Computed values

Q: What does DFT-r2SCAN give for Ti₄HfN₄ (#87)?
A: The C11 is 461 GPa, the C12 is 121 GPa, the C13 is 156 GPa, the C33 is 429 GPa, the C44 is 125 GPa and the C66 is 148 GPa.

Task: estimate the DFT-r2SCAN result for CrNi5Ir6 (C2/m).
Answer: ⟨V_Bader⟩(Cr) 8.7 Å3, ⟨V_Bader⟩(Ni) 9.6 Å3 and ⟨V_Bader⟩(Ir) 15.7 Å3

Task: estimate the DFT-r2SCAN result for Eu₅B₃O₉F (#62).
Answer: E_f -3.1 eV per atom

Q: What does DFT-HSE06 give for InAgGeS₄ (#82)?
A: The calculated energy band gap is 2.6 eV.

Q: What does DFT-r2SCAN give for Au₄Pt₂Pd₃ (#12)?
A: The interband contribution to ε2 at 0.5 eV is 91, the interband contribution to ε2 at 0.75 eV is 66, the interband contribution to ε2 at 1 eV is 42, the interband contribution to ε2 at 1.25 eV is 30, the interband contribution to ε2 at 1.5 eV is 24 and the interband contribution to ε2 at 2 eV is 17.

Task: estimate the DFT-r2SCAN result for RuNi₂La₄ (#122).
Answer: avg. Bader charge (La) 1.09 e, avg. Bader charge (Ni) -1.33 e and avg. Bader charge (Ru) -1.72 e

Task: estimate the DFT-HSE06 result for Ag4BrF3 (Cmmm).
Answer: calculated Eg (direct) 0.97 eV, calculated fundamental gap including spin–orbit effects 0.95 eV and calculated min. direct gap (incl. SOC) 0.95 eV

Q: What does DFT-r2SCAN give for In₃MgCa (#119)?
A: The Ca 3d projected DOS at the Fermi level (states/eV per Ca atom) is 0.22, the In 5s projected DOS at the Fermi level (states/eV per In atom) is 0.040 and the In 5p projected DOS at the Fermi level (states/eV per In atom) is 0.22.